Simulation summary

crystal, space group, system, functional, result
HfTe4, C2/c, "Br substituting for Te, 1 in 24", HSE06, density of states within about 0.4 eV of the Fermi level 0.181 states/eV per atom
Hf4C2SiGe, "P-6m2, no. 187", "(11-20) face, 8.1 Å film", r2SCAN, surface energy 2.25 J/m2
Y5C, "R-3m, no. 166", "neutral carbon self-interstitial (C_{i}), 24-atom cell", r2SCAN, density of states within about 0.4 eV of the Fermi level 1.087 states/eV per atom
MgCd2ZnS4, P-42m, -, PBEsol, volume 22.7 Å³/atom
RhClI2, "C2/m, no. 12", "isolated sheet, 2 layers", HSE12s, theoretical smallest direct gap 2.358 eV; hole mass (harmonic mean over directions) 1.752 m_e
ZrSi2O6, C2/c, "(001) surface, 5.1 Å film", r2SCAN, electron affinity 3.46 eV
Sc3PdO, Cmcm, -, SevenNet-l3i5 (machine-learned potential), formation energy -1.51 eV/atom
SnSi4C2Ge3, "Cm, no. 8", "neutral carbon self-interstitial (C_{i}), 30-atom cell", PBEsol, density of states within about 0.4 eV of the Fermi level 0.170 states/eV per atom